Q: What does LDA give for HfO₂:N,H in the polar Pca21 orthorhombic phase, 3.12% N and 3.12% H anion-site substitution (at zero stress, Hf₃₂O₆₀N₂H₂ supercell without domain walls, tensor axes: 1 long axis, 3 along P (P = 0 in fluorite)) (remark: not checked against measurements)?
A: The piezoelectric constant e33 is -1.17 C/m², the piezoelectric constant e31 is -1.13 C/m², the piezoelectric constant e32 is -1.26 C/m², the piezoelectric constant e15 is -0.16 C/m² and the piezoelectric constant e24 is 0.62 C/m².

Q: What does PBEsol (partly with r2SCAN force constants) + T-matrix and Boltzmann transport give for a B_Hf center in baddeleyite-type HfO₂ (B relaxed into a vacancy–B_i-like complex with q = +3, phonon–electron scattering omitted, directional avg.) (remark: the same calculation in r2SCAN missed its lab check on dopants that give free carriers; the defect's scattering is probably a little low; the host's anharmonic force constants fit less well than usual)?
A: The defect concentration for a 10% reduction in lattice thermal conductivity at 300 K is 2.2e+19 cm^-3 and the defect concentration for a 50% reduction in lattice thermal conductivity at 300 K is 3.1e+20 cm^-3.

Task: estimate the HISS result for the (P_Si + Hᵢ) complex in alpha-quartz SiO₂ (total magnetization (μB): 0 for q = +2, 1 for q = +1) (remark: it has rearranged away from the named sites; one charge is never the lowest (negative U); the pair isn't bound at some charges; one vibration describes it poorly; from an extrapolated curve; such barriers missed their lab check, and real ones can be far lower).
Answer: height of the crossing point above the initial-state minimum in the configuration coordinate diagram, electron capture at q = +2 0.02 eV, Marcus barrier for electron capture in charge state +2 0.01 eV and non-radiative hole-capture barrier by Marcus theory, starting from charge state +1 0.00 eV

Task: estimate the HSE06 result for the (Ti_Al + Y_Al) complex in wurtzite AlN (charge 0, spin 1/2, about Cs symmetry, nucleus: Y with 5 N at 2.16 to 2.90 Å, part of the defect, 3.14 Å from the atom with the most spin) (remark: hardly checked against measurements for such a metal; the isotropic part lacks core polarization).
Answer: A_iso(⁸⁹Y) 2.07 MHz and ⁸⁹Y uniaxial hyperfine constant (A∥ − a_iso)/2 -0.81 MHz

Task: estimate the HISS result for interstitial C in C (Fd-3m) (net spin 0 μB at charge 0 and 1 μB at charge -1) (remark: the spin is unsure; may be a broken-symmetry spin state; such values missed their lab check).
Answer: emission linewidth at 0 K for electron capture by the 0 charge state 0.18 eV and spectral width of the emission at T = 0 K (h⁺ capture, initial q = -1) 0.19 eV

Task: estimate the r2SCAN+rVV10 result for RuO₄ on the bare titanium (0001) surface (non-dissociative adsorption, θ = 0.84 nm⁻²) (remark: this method missed its lab check; partly dissociated, with a bond stretched by over 18%; the slab's magnetism is unchecked; the slab's magnetism is probably much exaggerated; at best metastable, as a reacted form is lower in r2SCAN+rVV10).
Answer: adsorption energy E_ads (negative = exothermic) -11.90 eV

Q: What does r2SCAN give for the (Li_Be + V_O) complex in wurtzite BeO (P6₃mc, #186) (charge-state-specific ground-state geometry) (remark: not checked against measurements)?
A: The lowest principal elastic dipole moment at charge 0 (positive sign: defect expands the lattice) is 4.8 eV, the second-largest principal component of the elastic dipole tensor for charge state 0 (positive if the defect expands the lattice) is 5.9 eV and the largest principal value of the elastic dipole tensor in charge state 0 (positive for lattice expansion) is 6.7 eV.

Q: What does PBEsol give for the band of the skeletal bend at CH bonded to two C and Ru (mixed with the bend of CH bonded to two C and Ru; skeletal bend at Ru bonded to two C and 9 Ru; the higher in wavenumber of 2 such; one mode per cell) at the reacting site before the step C5H5* + H* → CpH (earlier: CpH dissociates at a bond to H) on bare Ru(0001) (1.0 nm² cell) (remark: not checked against measurements)?
A: The out-of-plane IR intensity per cell is 1.1 km/mol.

Q: What does HSE06 + one-dimensional multiphonon theory give for the (B_Ge + S_Ge) complex in α-Ge (total magnetization (μB): 0 for q = +1, 1 for q = 0) (remark: such values missed their lab check badly, and real capture can be far faster)?
A: The hole-capture cross section of the 0 charge state at 300 K, direct multiphonon process is 3.8e-15 cm², the hole-capture cross section of the 0 charge state at 150 K, direct multiphonon process is 3.6e-15 cm², the hole-capture cross section of the 0 charge state at 450 K, direct multiphonon process is 3.3e-15 cm², the hole trapping coefficient at 300 K via direct multiphonon emission, trap charge state 0 prior to capture is 7.2e-08 cm³/s and the local Arrhenius activation energy of the cross-section for capturing a hole at charge 0, near 300 K is -0.01 eV.

Task: estimate the r2SCAN on HSE06 geometries result for the (Al_Zr + W_Hf) complex in Hf1 O4 Zr1 (Pc, #7) (polar orthorhombic phase, Hf and Zr in alternate (001) planes, charge -2, spin 3/2, about C1 symmetry, nucleus: Zr with 7 O at 2.05 to 2.24 Å, 3.42 Å from the atom with the most spin) (remark: hardly checked against measurements for such a metal; the isotropic part is numerically unsure by about 3 MHz; the isotropic part lacks core polarization; in a test radical the isotropic part was over 25% off the all-electron value).
Answer: a_iso(⁹¹Zr) -5.12 MHz

Q: What does DD-PBE0 on r2SCAN geometries give for an additional potassium atom in the amorphous Ta₃N₅ matrix (+1 charge state, Fermi level at the middle of the gap, averaged over supercells using the most stable site in each) (remark: not checked against measurements; a learned potential made the glass; the glass settled further in some cells)?
A: The insertion energy relative to an isolated K atom is -2.76 eV.

Q: What does r2SCAN molecular dynamics give for one impact of a neutral 50 eV Ar atom on H/Si(111) at 1 ML on top Si sites with 5.2 H atoms per nm² swapped for Cl (normal incidence at 0 K, aimed 0.1 Å off the highest Si, the path missing an H 1.5 Å above the top by 0.10 Å and a top-level Si by 0.10 Å) (remark: one trajectory, not a mean)?
A: The maximum depth d_max of Ar below the topmost host atom (negative above it) is 1.40 angstrom, the closest-approach distance r_min of the projectile to any hydrogen atom is 1.11 angstrom, the closest-approach distance r_min of the projectile to any silicon atom is 1.62 angstrom, the largest recoil energy imparted to any one silicon atom of the target is 22.11 eV, the largest recoil energy imparted to any one chlorine atom of the target is 0.22 eV and the largest recoil energy imparted to any one hydrogen atom of the target is 13.82 eV.